Calculated properties

crystal	space group	case	functional	remark	result
intermetallic Zn2CuAg12	#71	-	MACE-MPA-0 (machine-learned potential)	-	Voigt–Reuss–Hill shear modulus 21.91 GPa; E_VRH 60.35 GPa; highest Γ-point phonon frequency of the simulation cell 149.8 cm⁻¹; E_mix (ref. CuAg4 and ZnAg4, both Immm) -2.863 meV atom⁻¹; ν_VRH 0.377; longitudinal wave speed cL in a polycrystal 3.410 km/s
intermetallic BaCa3Pd	#221	-	GAM	-	density of states within about 0.4 eV of the Fermi energy 0.888 states/eV per atom
NiBaSe2O8	#148	-	PBEsol+DMFT	-	maximum dynamically screened moment of a d shell in the paramagnetic state 1.877 μ_B; maximum equal-time d-shell moment 1.912 μ_B
PtCu2	-	(001) film, about 11 Å thick	MS1	-	work function 5.26 eV
intermetallic Sc4AgIn2Ga(10-10) slab	#166	5.6 Å thick film	HSE06	-	density of states within about 0.2 eV of the Fermi energy 0.738 states/eV per atom
VTe2 (vanadium telluride)	#187	-	rVV10	-	lattice constant a 3.672 Å; unit-cell edge length c 27.13 Å
AuAl	P4/nmm	-	WC	-	density of states within about 0.2 eV of the Fermi energy 0.277 states/eV per atom; average band velocity magnitude at EF 8.215 10⁵ m/s
TiCrN (titanium chromium nitride)	#129	-	PBEsol	-	single-crystal elastic constant C33 528.2 GPa; single-crystal elastic constant C44 134.6 GPa; ν_VRH 0.249; longitudinal wave speed cL in a polycrystal 8.961 km/s; speed of sound (shear waves, polycrystal) 5.179 km/s; Debye temperature derived from elastic moduli 791.6 K
Sn2Si6C5Ge3	#6	neutral germanium-on-tin antisite (next to 2 C), 32-atom simulation cell	r2SCAN	-	density of states within about 0.4 eV of the Fermi energy 0.150 states/eV per atom
Ga4NP2As	Cm	O substituting for P (site 2 of 2), 1 in 8	PBEsol	-	ΔE_sub -1.19 eV
Y3C2 (yttrium carbide)	#166	-	SevenNet-l3i5 (machine-learned potential)	-	Voigt–Reuss–Hill shear modulus 30.86 GPa; E_VRH 79.62 GPa; single-crystal elastic constant C11 157.6 GPa; single-crystal elastic constant C12 53.05 GPa; single-crystal elastic constant C13 25.47 GPa; single-crystal elastic constant C33 83.06 GPa
ordered WS1.5Te0.5	-	niobium at the tungsten position (next to 5 S and 1 Te) in a sheet, 1 of 12 replaced	PET-OMat-S (machine-learned potential)	-	ΔE_sub -1.11 eV
Fe3Ge	Pm-3m	Mg substituting for Fe, 1 in 24	MACE-MPA-0 (machine-learned potential)	-	ΔE_sub 0.64 eV
PdAuAg4	C2/m	(010) surface, 8.1 Å film	PBEsol	-	work function 4.61 eV
RhGeO4	Cmmm	(010) surface, 12.6 Å film	r2SCAN	-	mean nearest-neighbour distance 1.886 Å; slab thickness between the outermost nuclei 11.95 Å; shortest interatomic distance 1.829 Å
BiTeS	#12	-	optPBE-vdW	-	volume per atom 32.1 Å3/atom
MnAl	P4/mmm	(101) surface, 8.5 Å film	PBEsol	-	net magnetic moment μ 1.22 Bohr magnetons per atom
Al2In2BAs5(11-20) slab	#160	4.0 Å thick film	r2SCAN	-	theoretical smallest direct gap 1.852 eV
Sr3BaPBr5	#44	-	HSE06	-	theoretical energy band gap 2.74 eV
ordered ScP0.5As0.5	#123	tin at the arsenic position, 1 of 8 replaced	r2SCAN-L	doubtful: it includes the strain energy of another functional's geometry	ΔE_sub 2.95 eV
β-As2Te3	R-3m	Ir substituting for Te (6-fold site), 1 in 21	r2SCAN+rVV10	doubtful: it includes the strain energy of another functional's geometry	ΔE_sub 1.06 eV
Ag4GeSb3Te8	#166	selenium at the tellurium position (next to 3 Ag and 3 Sb), 6.25% Se doping	r2SCAN	-	lattice constant a 8.545 Å; unit-cell edge length c 20.72 Å; mean dopant–neighbour distance over the 6 closest atoms 2.930 Å; relative variation of the volume per atom -0.995 %
AgSbF4	#123	-	PBEsol	-	Voigt–Reuss–Hill shear modulus 24.03 GPa; E_VRH 65.73 GPa; single-crystal elastic constant C11 136.2 GPa; single-crystal elastic constant C12 73.59 GPa; single-crystal elastic constant C13 56.11 GPa; single-crystal elastic constant C33 110.7 GPa
HfSnO4 (hafnium tin oxide)	#13	(001) facet, 10.5 Å thick film	PBEsol	-	electron affinity 4.45 eV